Si<sub>2</sub>GeO<sub>6</sub> [C2], under biaxial strain of -1.6% in the (010) plane by MACE-MPA-0 (machine-learned potential) => V/N 13.3 Å³ per atom
Ba<sub>2</sub>TiSnO<sub>6</sub> [P4/mmm], at 5 GPa by DFT (PBEsol) => V/N 13.0 Å³ per atom
TaSiCSn [Pmm2], -1.5% axial strain in the [001] direction by r2SCAN meta-GGA (remark: doubtful) => ⟨v<sub>F</sub>⟩ 3.064 10⁵ m/s
LiNbO<sub>2</sub> [P6<sub>3</sub>/mmc] by HSE06@PBE => calculated min. direct gap 2.371 eV
B2 CaHg by DFT (PBE) => formation energy from the elements -0.56 eV atom⁻¹ [expt.: formation enthalpy = -114 kJ/mol (298 K, Knudsen effusion mass spectrometry)]
ordered W<sub>0.25</sub>Mo<sub>0.75</sub> [C2/m], under biaxial strain of -1.5% in the (010) plane by PET-OMat-S (machine-learned potential) => V/N 15.6 Å³ per atom
CsNaF2 [P4/mmm] by PBE+D3 => electron effective mass m* 0.53 m0
TaRuIrCo [Pmmm], +1.6% axial strain in the [100] direction by MS2 => DOS near E<sub>F</sub> (about ±0.2 eV) 0.720 states/eV per atom, ⟨v<sub>F</sub>⟩ 4.153 10⁵ m/s